Calculated properties

r²SCAN+rVV10 run on IrAl(001)/PbTiO3(001)/IrAl(001) capacitor (P4mm film, Ir-terminated electrodes) under short-circuit boundary conditions, monodomain ferroelectric of 17 cation planes with TiO2 terminations, CsCl-type IrAl epitaxially strained to it, atomically sharp interfaces (remark: not checked against measurements; the electrode is strained by up to 8.3%; carriers spilled into the film in r2SCAN+rVV10, so barriers and fields reflect a pinned band edge, not the interface) finished: out-of-plane polarization at the film center normalized to the bulk value = 86 %